Within transition-state theory on rev-vdW-DF2//r2SCAN+rVV10, tricarbonyl(trimethylenemethane)ruthenium adsorbed on a full inhibitor layer of bis(dimethylamino)dimethylsilane (bound by SiMe2(NMe2)2 → SiC6H17N2* + ½ H2; 2.0 per nm²), less one molecule per cell, on clean Mo(110) (surface cell area 1.54 nm²) (remark: not checked against measurements; the adsorbed molecule has taken so much charge that it has all but reacted; the inhibitors move aside, over an unknown barrier; with estimated vibrations) is found to have an Arrhenius activation energy of molecular desorption at 250 °C of 5.01 eV, a decadic logarithm of the molecular desorption rate constant in s⁻¹ at 150 °C of -39.8, a decadic logarithm of the molecular desorption rate constant in s⁻¹ at 250 °C of -28.4 and a decadic logarithm of the molecular desorption rate constant in s⁻¹ at 350 °C of -20.7.
Within r2SCAN+rVV10, zinc blende GaN with Y on 33.3% of the cation sites (stress-free, one quasi-random Ga32Y16N48 cell) (remark: not checked against measurements) is found to have an energy above the wurtzite phase of 72.4 meV per formula unit.
Within ωB97X-D3(BJ), gaseous InMe2Br⁺ (doublet, cation of: bromodimethylindium) is found to have a distance from the In centre to the nearest ligand C atom of 2.101 Å, a longest In–C distance from the central atom to a ligand of 2.523 Å, an internuclear separation R(In–Br) of 2.367 Å, a smallest angle subtended at indium by its bromine and carbon neighbours of 97 °, a largest Br–In–C bond angle of 160 ° and a ∠C–In–C of 103 °.
Within r2SCAN, Ta on Si's site in 4H-SiC (space group P63mc) (on the 2a site with 4 C neighbours at a mean 1.88 Å) is found to have a distance between Ta and its nearest neighbor C in the 0 charge state of 2.03 Å and a Δr(Ta) from the lattice site, q = 0 of 0.16 Å.
Within r2SCAN, NaCl-type lanthanum monotelluride (remark: without dispersion, so weakly bound layers or chains may lie too far apart) is found to have a lattice parameter along the a axis of 6.496 Å. As measured, it has a = 6.41 Å (rock-salt).
A C atom (in C5H13OSi; bonded to H, O and 2 C) of the adsorbed product of the step O-SiMe2(NMe2)* + iPrOH → O-SiMe2(OiPr)* + HNMe2 (earlier: SiMe2(NMe2)2 binds at O-H and loses NMe2 as HNMe2) on hydroxylated α-cristobalite SiO2(101) (single silanols, 4.9 OH/nm²) (θ = 0.61 nm⁻²) was studied in HSE06 ΔSCF on r2SCAN+rVV10 geometries (remark: its lab check passed, but had no case like this; the product may have lower forms), where its BE(C 1s) relative to E_vac of the surface prior to adsorption (single-line experimental calibration) equals 292.68 eV.
SiClOH(ads) on the mixed Mo–Si termination of tetragonal MoSi2(110) was studied in rev-vdW-DF2, where its shortest Si–Mo bond length between adsorbate and surface equals 2.37 Å, its d(O–H) in the adsorbate equals 0.97 Å, its d(O–Si) in the adsorbate equals 1.65 Å and its d(Si–Cl) in the adsorbate equals 2.11 Å.
Within B3LYP-D4/C-PCM with 12 explicit outer waters, aqueous [Ru(C5H8NO4)(OH)(H2O)3]⁺ (octahedral, doublet, ligand bound by 1 amine N and 1 carboxyl O, protonated at carboxyl O; ligand, in any protonation state: L-glutamate) is found to have a d_av(Ru–O_carboxyl) of 2.011 Å, a mean ruthenium–amine nitrogen bond length of 2.071 Å, an average Ru–OH bond length of 1.960 Å, an average Ru–OH₂ bond length of 2.128 Å, a total number of HBs donated to the outer solvating waters of 7 and a number of hydrogen bonds donated to the solute by outer-shell water molecules of 7.
Within r2SCAN+rVV10, a substrate-free HfO2 film 8 cation layers thick, cut parallel to the (110) plane of the cubic Fm-3m crystal (no adsorbates) (remark: not checked against measurements) is found to have an energy of the parent bulk crystal relative to the bulk monoclinic (P21/c) phase of 203.1 meV per cation.
A C atom (bonded to 2 O, and to O of the surface) of intact adsorbed CO2 on a-InGaZnO4 with OH coverage of 6.9 nm⁻² (θ = 0.86 nm⁻²) was studied in PBEsol ΔSCF on r2SCAN+rVV10 geometries (remark: its lab check passed, but had no case like this; one small patch, and a learned potential made the glass; the surface is metastable, as it has a lower form; at best metastable, as a reacted form is lower; a bond of the surface opens), where its BE(C 1s) relative to E_vac of the surface prior to adsorption (single-line experimental calibration) equals 294.00 eV.
Ru(CO)2 adsorbed on Al-terminated RuAl(100) was studied in rev-vdW-DF2 (remark: this method missed its lab check), where its formation energy (reference phases: Ru(s), CH4(g), H2O(g), H2(g)) equals 2.45 eV.
An O atom (neighbours Ga at 1.82 Å (which has 4 O), Ga at 1.86 Å (3 O), Zn at 1.99 Å (4 O); 2.97 Å from the defect) at an O vacancy holding one H (charge 0; as H on metal; the missing O was bonded to 1 In, 2 Ga and 1 Zn; nearest metals Ga at 1.7 Å, Ga at 1.9 Å, Zn at 1.9 Å, In at 2.6 Å and Ga at 3.2 Å) in amorphous In-Ga-Zn oxide (In:Ga:Zn = 1:3:6) was studied in r2SCAN (remark: a learned potential made the glass; this form is never the stable one in HSE06), where its site-projected s spin magnetisation (PAW sphere) equals 0.005 electrons and its n_p↑ − n_p↓ within the atomic PAW sphere equals 0.072 electrons.
Within r2SCAN with semicore states, a Ga atom (bonded to 4 O at 1.80 to 1.90 Å) (the higher in coupling of 2 such) in non-crystalline In–Ga–Zn oxide with [In]:[Ga]:[Zn] = 2:3:1 (non-defective cell, melt-quench realization 1) (remark: such values missed their lab check; a learned potential made the glass) is found to have a ⁷¹Ga quadrupolar coupling constant C_Q of -19.7 MHz.
Interstitial Cu diffusion in ZB indium monophosphide (path: the lowest for long-range travel, charge +1) was studied in DD-r2SCAN (remark: the same calculation in r2SCAN missed its lab check), where its activation volume for migration (positive when the barrier increases with pressure) equals -1.2 Å³, its ∂E_m/∂ε_biax in the (001) plane, tensile strain positive equals 5 meV/%, its minimum strain derivative of the migration barrier over orientations, uniaxial stress along [110] (tensile strain positive) equals -12 meV/% and its (∂E_m/∂ε)_max over orientations, uniaxial stress along [110], tension positive equals 16 meV/%.
The Ag interstitial in cubic zirconium(III) nitride (space group Fm-3m, #225) was studied in PBEsol on r2SCAN geometries (remark: not checked against measurements; it pushes an atom of N off its site), where its dissolution energy of Ag, referenced to bulk Ag equals 10.30 eV.
A neutral O atom on C's site in 4H-SiC(000-1) with hydrogen surface termination (cell area 0.98 nm²) was studied in HSE06-D3(BJ)//r2SCAN+rVV10 (remark: r2SCAN+rVV10 missed its lab check; includes a rearrangement of the surface), where its segregation energy from the fifth atomic layer to the third atomic layer (negative if favourable) equals 0.13 eV.
Within HSE06 on r2SCAN geometries, an O atom (bonded to 2 In and 1 Ga at 1.90 to 2.20 Å) in non-crystalline In–Ga–Zn oxide with [In]:[Ga]:[Zn] = 3:1:2 (non-defective cell, melt-quench realization 6) (remark: such values missed their lab check; a learned potential made the glass) is found to have a ¹⁷O NMR quadrupolar coupling parameter C_Q of -4.30 MHz.
the Ti–In pair (neutral atoms, isolated) (lowest of the calculated electronic states) was studied in scalar-relativistic r2SCAN, where its highest occupied molecular orbital (HOMO) energy at r = 2 Å equals -3.83 eV, its highest occupied molecular orbital (HOMO) energy at r = 2.2 Å equals -3.83 eV and its highest occupied molecular orbital (HOMO) energy at r = 2.4 Å equals -3.76 eV.
an additional Cl atom in a-WSi2 (in one cell, at the most stable site, with nearby atoms W 2.38, W 2.45, Si 2.92 Å away) was studied in r2SCAN (remark: a most stable site has a host atom moved to another place, and a lower one may have been missed; a learned potential made the glass), where its frequency of the lowest of three localized Cl vibrations with the host held fixed equals 230 cm⁻¹, its middle of the three Cl normal-mode frequencies in a rigid host equals 280 cm⁻¹ and its frequency of the highest of three localized Cl vibrations with the host held fixed equals 337 cm⁻¹.
The etch step *Zr + *OH + HF(g) → *Zr-F + H2O(g) (HF turning OH into H2O) on hydroxylated monoclinic ZrO2(-111) surface bearing 4.5 bridging OH/nm² (1.33 nm² supercell) was studied in r2SCAN+rVV10 (remark: not checked against measurements; no saddle was found; the barrier from the intact adsorbed state is unknown), where its E_TS − E_IS equals 0.00 eV and its overall barrier including desorption (largest rise from any state to a later one) equals 1.27 eV.
The reaction Ru(tmm)(CO)3 → Ru(tmm)(CO)2* + CO* (Ru(tmm)(CO)3 = tricarbonyl(trimethylenemethane)ruthenium) at a full inhibitor layer of acetylacetone (enol) (bound by Hacac → C5H7O2* + H*; 2.6 per nm²) on clean (001) surface of C54-TiSi2 (surface cell area 1.57 nm²) was studied in r2SCAN+rVV10 (remark: not checked against measurements; other bonds change too; the inhibitors move aside, over an unknown barrier; the slab has a lower form), where its final-state energy with products adsorbed, relative to reactants at infinite separation equals 1.27 eV.
A defect pair of As at a substitutional site and the C interstitial in diamond cubic elemental silicon (space group Fd-3m, #227) (charge 0, spin 1/2, about Cs symmetry, nucleus: Si with 4 Si at 2.35 to 2.36 Å, 3.32 Å from the atom with the most spin, mean of 2 alike) was studied in DD-PBE0 on HSE06 geometries (remark: sensitive to the k-mesh; the isotropic part lacks core polarization), where its isotropic hyperfine constant a(²⁹Si) equals -30.1 MHz and its axial spin-dipolar term b of the ²⁹Si A-tensor (A∥ = a_iso + 2b) equals -4.40 MHz.
An Al atom (bonded to 3 C, and to 2 Ni of the surface) of intact adsorbed AlMe3 on clean NiSi(010) slab (Miller indices referred to the Pnma cell with b shortest) (θ = 0.89 nm⁻²) was studied in PBEsol ΔSCF on r2SCAN+rVV10 geometries (remark: not checked against measurements; the thin slab distorts; the surface is metastable, as it has a lower form; at best metastable, as a reacted form is lower), where its core-level Al 2p3/2 binding-energy shift (relative to Al bonded to 3 C in gaseous AlMe3, after adding the adsorbate-free surface's work function) equals -1.73 eV.
Within r2SCAN with semicore states, an In atom (bonded to 6 O at 2.08 to 2.24 Å) in non-crystalline In–Ga–Zn oxide with [In]:[Ga]:[Zn] = 2:1:2 (non-defective cell, melt-quench realization 3) (remark: such values missed their lab check, which had only other elements; a learned potential made the glass) is found to have a C_Q (e²qQ/h) of ¹¹⁵In of -154 MHz.